Relaxed structures from a DFT study of these cases:
- a 2-atom Re cluster on bare GaN(10-10)
- a single Re adatom on bare GaN(10-10)
- a 3-atom Re cluster on bare GaN(10-10)
- a 4-atom Re cluster on bare GaN(10-10)
- a 5-atom Re cluster on bare GaN(10-10)
- a 6-atom Re cluster on bare GaN(10-10)

They can include metastable forms and reference structures, such as a clean host or a free molecule. Learned potentials proposed many of the starting structures, and made any amorphous part.

A slab (Ga48N48Re6), relaxed in rev-vdW-DF2 with the first 48 atoms held:
102
Lattice="10.8451 0 0 -4.9375 9.0948 0 0 0 27.6" pbc="T T F"
N 8.517 0.959 2
N 0.464 2.475 2
N 3.256 3.991 2
N 6.048 5.507 2
N -2.005 7.022 2
N 0.787 8.538 2
Ga 1.319 0.9 2.248
Ga 4.111 2.416 2.248
Ga 6.903 3.932 2.248
Ga -1.15 5.448 2.248
Ga 1.642 6.964 2.248
Ga 4.434 8.479 2.248
Ga 6.825 0.746 2.797
Ga -1.228 2.262 2.797
Ga 1.564 3.778 2.797
Ga 4.356 5.293 2.797
Ga -3.697 6.809 2.797
Ga -0.904 8.325 2.797
N 3.105 0.939 2.882
N 5.898 2.455 2.882
N -2.156 3.97 2.882
N 0.637 5.486 2.882
N 3.429 7.002 2.882
N -4.624 8.518 2.882
N 7.118 0.207 4.729
N -0.935 1.723 4.729
N 1.857 3.238 4.729
N 4.649 4.754 4.729
N -3.404 6.27 4.729
N -0.612 7.786 4.729
Ga -0.011 0.02 4.779
Ga 2.781 1.536 4.779
Ga 5.573 3.052 4.779
Ga -2.48 4.567 4.779
Ga 0.312 6.083 4.779
Ga 3.105 7.599 4.779
N 1.699 0.199 5.649
Ga 8.215 1.514 5.622
N 4.491 1.715 5.649
Ga 0.162 3.03 5.622
N 7.284 3.231 5.649
Ga 2.955 4.546 5.622
N -0.77 4.747 5.649
Ga 5.747 6.062 5.622
N 2.023 6.263 5.649
Ga -2.306 7.578 5.622
N 4.815 7.778 5.649
Ga 0.486 9.093 5.622
Ga 1.389 0.754 7.532
N 8.506 0.958 7.504
Ga 4.167 2.269 7.492
N 0.451 2.475 7.508
Ga 6.996 3.804 7.492
N 3.249 3.993 7.483
Ga -1.063 5.314 7.532
N 6.048 5.513 7.489
Ga 1.707 6.831 7.516
N -2.002 7.034 7.52
Ga 4.513 8.351 7.515
N 0.792 8.548 7.509
N 5.897 2.455 8.329
N 3.097 0.96 8.449
Ga 9.587 2.255 8.444
Ga 1.558 3.805 8.409
N -2.164 3.99 8.441
Ga 4.333 5.331 8.397
Ga 7.124 6.823 8.429
N 3.409 7.04 8.421
Ga 6.826 0.748 8.486
N 0.635 5.526 8.48
Ga -0.884 8.349 8.454
N 6.194 8.538 8.473
Ga 5.574 3.056 10.107
N 4.629 4.738 10.203
Ga 2.749 1.481 10.332
N 9.888 1.675 10.339
N 1.855 3.207 10.275
Ga -2.406 4.572 10.319
N 7.448 6.242 10.315
Ga 3.12 7.598 10.277
N 7.13 0.202 10.365
Ga 0.311 6.047 10.397
N -0.564 7.79 10.362
Ga -4.908 9.087 10.386
Ga 0.088 3.127 10.982
Ga -2.358 7.691 10.998
N 4.519 1.775 11.096
N 7.231 3.25 11.068
N 4.822 7.715 11.229
N 1.708 0.193 11.257
Ga 3.02 4.423 11.262
N -0.761 4.734 11.255
Ga 5.782 5.883 11.294
N 2.055 6.289 11.266
Ga 8.245 1.442 11.479
Ga 0.551 9.046 11.483
Re 4.874 2.139 12.958
Re 6.846 3.201 12.961
Re 2.567 6.296 13.165
Re 4.539 7.357 13.154
Re 5.325 5.065 13.746
Re 3.326 3.967 13.753

A slab (Ga48N48Re6, net moment 2 μB), relaxed in PBEsol with the first 48 atoms held:
102
Lattice="10.8451 0 0 -4.9375 9.0948 0 0 0 27.6" pbc="T T F"
N 8.517 0.959 2
N 0.464 2.475 2
N 3.256 3.991 2
N 6.048 5.507 2
N -2.005 7.022 2
N 0.787 8.538 2
Ga 1.319 0.9 2.248
Ga 4.111 2.416 2.248
Ga 6.903 3.932 2.248
Ga -1.15 5.448 2.248
Ga 1.642 6.964 2.248
Ga 4.434 8.479 2.248
Ga 6.825 0.746 2.797
Ga -1.228 2.262 2.797
Ga 1.564 3.778 2.797
Ga 4.356 5.293 2.797
Ga -3.697 6.809 2.797
Ga -0.904 8.325 2.797
N 3.105 0.939 2.882
N 5.898 2.455 2.882
N -2.156 3.97 2.882
N 0.637 5.486 2.882
N 3.429 7.002 2.882
N -4.624 8.518 2.882
N 7.118 0.207 4.729
N -0.935 1.723 4.729
N 1.857 3.238 4.729
N 4.649 4.754 4.729
N -3.404 6.27 4.729
N -0.612 7.786 4.729
Ga -0.011 0.02 4.779
Ga 2.781 1.536 4.779
Ga 5.573 3.052 4.779
Ga -2.48 4.567 4.779
Ga 0.312 6.083 4.779
Ga 3.105 7.599 4.779
N 1.699 0.199 5.649
Ga 8.215 1.514 5.622
N 4.491 1.715 5.649
Ga 0.162 3.03 5.622
N 7.284 3.231 5.649
Ga 2.955 4.546 5.622
N -0.77 4.747 5.649
Ga 5.747 6.062 5.622
N 2.023 6.263 5.649
Ga -2.306 7.578 5.622
N 4.815 7.778 5.649
Ga 0.486 9.093 5.622
N -2.015 7.013 7.448
N 0.803 8.539 7.45
Ga 1.383 0.765 7.493
N 8.522 0.975 7.493
Ga 4.196 2.3 7.49
N 0.462 2.475 7.484
Ga 6.994 3.788 7.532
N 3.243 3.996 7.492
Ga -1.078 5.307 7.51
N 6.051 5.501 7.491
Ga 1.709 6.817 7.511
Ga 4.497 8.343 7.503
Ga -0.925 8.361 8.301
Ga 6.803 0.765 8.371
N 3.099 0.984 8.371
Ga -1.215 2.298 8.426
N 5.871 2.479 8.442
Ga 1.536 3.774 8.417
Ga 4.345 5.307 8.37
N 0.626 5.485 8.438
Ga -3.689 6.831 8.386
N 3.405 7.01 8.427
N 6.206 8.537 8.389
N -2.148 4.006 8.456
N -0.609 7.747 10.042
N 7.13 0.176 10.228
Ga 2.828 1.544 10.218
N -3.376 6.227 10.24
N -0.902 1.736 10.291
N 1.845 3.227 10.292
N 4.658 4.723 10.299
Ga 0.278 6.026 10.296
Ga 3.152 7.589 10.314
Ga 5.839 9.084 10.251
Ga 5.625 3.014 10.356
Ga 8.392 4.503 10.376
Ga 8.158 1.63 10.89
Ga 5.709 6.204 10.899
N 1.718 0.12 10.966
Ga 2.882 4.638 10.966
Ga 0.478 8.94 11.084
N 4.529 1.666 11.226
N 7.292 3.206 11.193
Ga -2.217 7.536 11.152
N 4.822 7.776 11.162
N 2.031 6.291 11.292
N -0.81 4.78 11.424
Ga 0.231 2.869 11.613
Re 1.751 0.709 12.819
Re -0.986 6.208 12.881
Re 1.005 7.222 12.895
Re 3.976 0.956 13.016
Re -2.361 7.884 14.134
Re -0.17 8.448 14.638

A slab (Ga48N48Re6, net moment 2 μB), relaxed in rev-vdW-DF2 with the first 48 atoms held:
102
Lattice="10.8451 0 0 -4.9375 9.0948 0 0 0 27.6" pbc="T T F"
N 8.517 0.959 2
N 0.464 2.475 2
N 3.256 3.991 2
N 6.048 5.507 2
N -2.005 7.022 2
N 0.787 8.538 2
Ga 1.319 0.9 2.248
Ga 4.111 2.416 2.248
Ga 6.903 3.932 2.248
Ga -1.15 5.448 2.248
Ga 1.642 6.964 2.248
Ga 4.434 8.479 2.248
Ga 6.825 0.746 2.797
Ga -1.228 2.262 2.797
Ga 1.564 3.778 2.797
Ga 4.356 5.293 2.797
Ga -3.697 6.809 2.797
Ga -0.904 8.325 2.797
N 3.105 0.939 2.882
N 5.898 2.455 2.882
N -2.156 3.97 2.882
N 0.637 5.486 2.882
N 3.429 7.002 2.882
N -4.624 8.518 2.882
N 7.118 0.207 4.729
N -0.935 1.723 4.729
N 1.857 3.238 4.729
N 4.649 4.754 4.729
N -3.404 6.27 4.729
N -0.612 7.786 4.729
Ga -0.011 0.02 4.779
Ga 2.781 1.536 4.779
Ga 5.573 3.052 4.779
Ga -2.48 4.567 4.779
Ga 0.312 6.083 4.779
Ga 3.105 7.599 4.779
N 1.699 0.199 5.649
Ga 8.215 1.514 5.622
N 4.491 1.715 5.649
Ga 0.162 3.03 5.622
N 7.284 3.231 5.649
Ga 2.955 4.546 5.622
N -0.77 4.747 5.649
Ga 5.747 6.062 5.622
N 2.023 6.263 5.649
Ga -2.306 7.578 5.622
N 4.815 7.778 5.649
Ga 0.486 9.093 5.622
Ga 1.384 0.761 7.51
N 8.522 0.976 7.508
Ga 4.198 2.295 7.509
N 0.461 2.475 7.499
N 3.243 3.995 7.507
Ga -1.077 5.302 7.527
N 6.049 5.502 7.505
Ga 1.714 6.815 7.529
N -2.015 7.014 7.464
Ga 4.501 8.341 7.522
N 0.803 8.54 7.464
Ga 6.995 3.784 7.551
Ga -0.919 8.354 8.338
Ga 6.806 0.762 8.405
N 3.097 0.981 8.406
Ga 4.346 5.302 8.405
Ga -3.689 6.826 8.418
N 6.207 8.538 8.431
Ga -1.213 2.293 8.463
N 5.871 2.479 8.481
Ga 1.538 3.77 8.452
N -2.15 4.005 8.493
N 0.627 5.485 8.465
N 3.407 7.011 8.464
N -0.601 7.748 10.094
N 7.129 0.177 10.274
Ga 2.82 1.538 10.262
N -0.9 1.741 10.341
N 1.837 3.225 10.341
N 4.657 4.725 10.346
Ga 0.284 6.017 10.334
N -3.38 6.228 10.284
Ga 5.849 9.085 10.308
Ga 5.625 3.012 10.411
Ga 8.393 4.501 10.427
Ga 3.154 7.584 10.365
Ga 8.164 1.621 10.978
Ga 5.712 6.199 10.989
N 1.724 0.123 11.064
Ga 2.886 4.621 11.057
Ga -2.212 7.53 11.206
N 4.821 7.784 11.241
Ga 0.483 8.94 11.161
N 4.516 1.669 11.295
N 7.29 3.208 11.271
N 2.026 6.289 11.357
N -0.818 4.804 11.491
Ga 0.221 2.876 11.705
Re 1.742 0.724 12.932
Re -0.993 6.223 12.978
Re 1.016 7.224 12.988
Re 3.976 0.998 13.114
Re -2.36 7.905 14.266
Re -0.147 8.485 14.743
